Computed values

With SevenNet-l3i5 (machine-learned potential), we obtain for ordered Sc0.8In0.2N (space group C2/m) ((001) plane strained biaxially by +1%) a strain-induced change in total energy of 2.743 meV per atom and a mean in-plane stress σ∥ (positive = tensile) of 3.638 GPa.
With HSE06, we obtain for a sheet of MnI2 a largest local magnetic moment (spin contribution) of 4.550 Bohr magnetons.